crystal; system; functional; remark; change in spin moment of the ferromagnetic slab upon adsorption [μB per molecule]
(0001) face of bare cobalt; ordered monolayer of the thiol C11H22S (R-SH → RS* + ½ H2, R = undec-10-enyl), coverage 3.81 molecules nm⁻², 1 per surface cell; r²SCAN+rVV10 on rev-vdW-DF2 geometries; "not checked against measurements; uncertain by about 0.2 μB"; 0.1
(111) face of bare nickel; ordered monolayer of the alkyne C8H6 (R-C≡CH → RCC* + ½ H2, R = phenyl), coverage 4.81 molecules nm⁻², 2 per surface cell; BEEF-vdW on rev-vdW-DF2 geometries; "not checked against measurements; uncertain by about 0.2 μB"; -1.2